Task: estimate the rev-vdW-DF2 result for a neutral Sb vacancy in SrScSb in I4/mmm (30-atom cell, from the pure elements) (remark: doubtful: it includes the strain energy of another functional's geometry).
Answer: formation energy 3.97 eV

Q: What does HSE06+D3(BJ) give for a Cu-on-Ti substitution in ordered Zr0.5Ti0.5Te2 in P2/m, No. 10 (on 1 of 4 sublattice sites)?
A: The substitution energy is 3.54 eV.

Q: What does DFT-PBEsol give for a neutral W vacancy defect (site 1 of 2) in VW3Cr2B4 in C2, No. 5 (30-atom cell, chemical potentials of the pure elements) (remark: doubtful: it relaxed to a cell whose proportions differ from the given one's by over 8%)?
A: The formation energy is 3.14 eV.

Q: What does BLYP give for the (101) surface of MoCo3Al2 in P4/mmm (13.1 Å film)?
A: The density of states within about 0.2 eV of the Fermi level is 0.676 states/eV per atom.

Q: What does DFT-PBEsol give for the (10-10) facet of LaIr in P6_3/mmc, No. 194 (15.4 Å thick)?
A: The work function is 2.23 eV.

Q: What does SCAN0 give for a Nb-on-Bi substitution in bismuth oxyselenide in I4/mmm, No. 139 (on 1 of 10 sublattice sites) (remark: doubtful: the moment doesn't fit the electron count, so bands are partly filled on this k-mesh)?
A: The calculated widest gap near the Fermi level is 0.482 eV, the calculated gap between filled and empty levels is 0.000 eV, the net spin moment of the cell is 1.75 μB and the largest spin moment on one atom is 1.335 μB.

Task: estimate the GW (G₀W₀@r²SCAN) result for Mg2ZnSn5O8 in Pmm2, No. 25.
Answer: calculated band gap 1.76 eV

Task: estimate the hybrid DFT (HSE06) result for W2CrTeO12 in P1.
Answer: lattice constant a 5.136 Å, lattice constant b 5.285 Å and lattice constant c 7.341 Å

Task: estimate the DFT (r2SCAN) result for As substituting for Ge in FeGe2 in I4/mcm (1 in 16).
Answer: substitution energy 0.00 eV

Q: What does optB88-vdW give for a sheet of PdNb2S2Se4 in C2/m (1 layer) (remark: doubtful: it includes the strain energy of another functional's geometry)?
A: The formation energy is -0.70 eV/atom.

Task: estimate the mBEEF result for MoIr2Co in I4/mmm, No. 139.
Answer: magnetic moment 0.46 μB/atom

Task: estimate the DFT-PBEsol result for a neutral Al-on-Mo antisite (site 1 of 2) in Mo5RuAl2 in P-4m2 (32-atom cell, from the pure elements).
Answer: formation energy -0.20 eV

Q: What does r²SCAN+D3(BJ)-ATM give for the neutral Se self-interstitial in K2AcBiSe4 in P2/m, No. 10 (32-atom cell, chemical potentials of the pure elements) (remark: doubtful: it includes the strain energy of another functional's geometry)?
A: The formation energy is 0.51 eV.

Q: What does DFT-PBEsol give for an As-on-P substitution in KNa2Au3P2 in R-3m, No. 166 (on 1 of 16 sublattice sites)?
A: The substitution energy is 0.08 eV.

Task: estimate the DFT (r2SCAN) result for a Sb-on-Pb substitution in MgRuPb2O6 in C2/m, No. 12 (on 1 of 6 sublattice sites).
Answer: lattice constant a 9.619 Å, lattice constant b 5.609 Å, lattice constant c 5.668 Å, mean distance from the doped site to its 5 nearest neighbours 2.153 Å and change in volume per atom 1.375 %

Q: What does r²SCAN+D3(BJ) give for the (100) facet of CaTaNO2 in I4/mcm, No. 140 (8.1 Å thick)?
A: The ionization potential is 5.22 eV.

Task: estimate the DFT (r2SCAN) result for K2InGaTe4 in I-4.
Answer: electron effective mass 0.31 m_e

Q: What does r²SCAN50 give for a Sn-on-As substitution (site 1 of 2) in Rb2As2SSe3 in P1, No. 1 (on 1 of 8 sublattice sites) (remark: doubtful)?
A: The calculated widest gap near the Fermi level is 3.528 eV.

Q: What does DFT-PBEsol give for the (110) facet of chalcopyrite zinc germanium nitride (4.8 Å thick)?
A: The ionization potential is 5.85 eV.

Q: What does DFT (r2SCAN) give for a neutral As vacancy in RbPbAs in P63mc (24-atom cell, from the pure elements) (remark: doubtful: the cell, or its vacuum, may be too small for this result)?
A: The formation energy is 1.65 eV.

Task: estimate the DFT-PBEsol result for Sn substituting for Bi in BiAlF6 in R-3 (1 in 4).
Answer: net spin moment of the cell 1 μB and largest spin moment on one atom 0.285 μB

Q: What does r²SCAN+SOC give for a neutral As vacancy (site 1 of 2) in Ga3N2As in P3m1 (36-atom cell)?
A: The density of states within about 0.4 eV of the Fermi level is 0.056 states/eV per atom.

Q: What does PET-OMAD-S (machine-learned potential) give for Sc2ZrAlSi in P4/mmm, No. 123?
A: The volume is 23.4 Å³/atom.

Q: What does DFT (r2SCAN) give for a Fe-on-Al substitution in Ta2AlC MAX phase in P6_3/mmc, No. 194 (on 1 of 8 sublattice sites)?
A: The density of states within about 0.4 eV of the Fermi level is 0.324 states/eV per atom, the spin polarisation near the Fermi level is -3.31 % and the largest spin moment on one atom is 3.157 μB.

Task: estimate the DFT (r2SCAN) result for a Cu-on-Zr substitution in AlB2-type zirconium diboride in P6/mmm, No. 191 (doped with 25% copper).
Answer: lattice constant a 3.119 Å, lattice constant c 3.568 Å, mean distance from the doped site to its 12 nearest neighbours 2.540 Å and change in volume per atom -2.675 %

Q: What does HSEsol give for the (11-20) facet of La2ZnCrO6 in R-3, No. 148 (8.3 Å thick)?
A: The largest spin moment on one atom is 1.747 μB.

Task: estimate the DFT-PBEsol result for Al8C2S7O in Cm, No. 8.
Answer: volume 18.3 Å³/atom

Task: estimate the DFT-PBEsol result for TeSe3O in P1.
Answer: lattice constant a 7.663 Å, lattice constant b 9.959 Å and lattice constant c 9.995 Å

Task: estimate the N12-SX result for the (001) surface of IrSbTe in P213 (9.6 Å film) (remark: doubtful: it includes the strain energy of another functional's geometry).
Answer: surface energy 1.21 J/m2

Q: What does DFT (r2SCAN) give for a (110)-cut slab of Sr4Ca3 (parent-cubic {110} orientation, thickness of about 10 Å, with replacement of the outermost calcium by yttrium)?
A: The work function is 2.68 eV.

Q: What does DFT-PBEsol give for Zr3SiO in Cmcm?
A: The density of states within about 0.4 eV of the Fermi level is 0.449 states/eV per atom, the shear modulus (Hill average) is 89.19 GPa, the Young's modulus (Hill average) is 227.3 GPa and the Poisson's ratio (Hill average) is 0.274.

Q: What does vdW-DF-C09 give for a neutral Br vacancy in RbO4Br in Pnma (48-atom cell)?
A: The calculated gap between filled and empty levels is 0.306 eV.